crystal & space group & case & theory & remark & result \\
\hline
As3F3Ga4 & Cm, no. 8 & - & WC & - & ΔH_f -1.2 eV per atom \\
Al3O & P6322, no. 182 & - & DFT (PBEsol) & - & volume 13 Å^3/atom \\
Mo3S5Se & R3, no. 146 & - & r2SCAN+rVV10 & - & ΔH_f -0.8 eV per atom \\
TiV5 & Cmmm, no. 65 & - & HSE12s & doubtful: it relaxed to a cell whose proportions differ from the given one's by over 8% & volume 14 Å^3/atom \\
ordered Sc0.25Al0.75N & R3m, no. 160 & - & r2SCAN meta-GGA & doubtful & electron effective mass 1.33 m_e \\
Pb7S6Se2Sn & C2/m, no. 12 & -1.5% (100) biaxial strain, out-of-plane dimension fixed & HSE06 hybrid DFT & - & calculated energy gap 0.4 eV \\
Hf4N4O6TiZr & Cm, no. 8 & - & HSE06 hybrid DFT & - & calculated minimum direct band gap 3.697 eV; 50th-percentile optical transition energy 8.383 eV \\
Mg2N4SiTi & Pmn21, no. 31 & ε_biax = +0.5% in the (001) plane & DFT (PBEsol) & - & calculated minimum direct band gap 2.912 eV \\